Crystal, Symmetry, Case, Functional, Lowest optical phonon at the zone centre (negative if imaginary) [cm⁻¹]
Mo2SSe2Te, P3m1, +0.5% biaxial strain in the (0001) plane, DFT-LDA, 27.98
Hf2Si2SeS, P4mm, under uniaxial strain of +1% in the [001] direction, MACE-MPA-0 (machine-learned potential), 91.19